Calculated properties

We ran DFT-r2SCAN on GeRuSiO6 (space group P21) and found that its highest magnetic moment on any atom is 0.98 Bohr magnetons, its μ_0M_s is 0.00 T and its magnitude of the spin polarisation of the Fermi-level density of states is 0.00 %. We ran r²SCAN+rVV10 on Sr3MgAs6O18I2 (space group P3, trigonal) and found that its shear elastic modulus is 33 GPa and its Young's modulus E is 84 GPa. We ran DFT-r2SCAN on W3Ge (space group P4/nmm) and found that its formation enthalpy is 0.06 eV/atom. When Ca2Ga(CN2)2N (space group P2_1, monoclinic) is calculated with DFT-r2SCAN, the average volume per atom is 13.2 A^3/atom. We ran the RPA on formation and cohesion (on r²SCAN's orbitals) on CaMgSe2 (space group R-3m, rhombohedral) and found that its formation energy in the random phase approximation is -1.89 eV/atom and its RPA cohesive energy is 3.80 eV/atom. When CaC2As2 (space group P-1, triclinic) (treated as non-magnetic) is calculated with DFT-r2SCAN, the average volume per atom is 19.0 A^3/atom. We ran DFT-PBEsol on Co5Cu3Be8 (space group Pm-3m) and found that its calculated band gap E_g is 0.00 eV. We ran DFT-r2SCAN on VPt2Al3 (space group P-3m1) and found that its volumetric mass density is 9.36 g/cc, its formation energy with respect to competing phases is 23 meV atom⁻¹, its cohesive energy per atom is 5.38 eV/atom and its total DOS at the Fermi energy is 0.32 per eV per atom. We ran r²SCAN0 on Li2Ca2NdYF12 (space group P3, trigonal) (remark: 4f moments left out) and found that its magnetization M is 0.00 μB/atom. We ran DFT-r2SCAN on MnZrGeN3 (space group P-1, triclinic) and found that its magnetization M is 0.00 μB/atom. When ScCrC2 (space group P6_3/mmc, hexagonal) (double counting: fixed, bands: pbesol, kelvin: 600) is calculated with PBEsol+DMFT at 600 K with a fixed double counting, paramagnetic, the DMFT spectral gap in the paramagnetic state is 0.0 eV, the effective mass enhancement from dynamical mean-field theory is 1.34, the Sommerfeld constant per formula unit calculated within DMFT is 5.6 mJ/(mol K²), the largest long-lived local moment of the paramagnet along a single axis from dynamical mean-field theory is 0.35 Bohr magnetons and the max. local √⟨m_z²⟩ (DMFT) is 1.96 Bohr magnetons. We ran DFT-r2SCAN on SrScO (space group P-1, triclinic) (remark: the magnetic order is undecided) and found that its highest magnetic moment on any atom is 0.09 Bohr magnetons, its μ_0M_s is 0.01 T and its magnitude of the spin polarisation of the Fermi-level density of states is 1 %.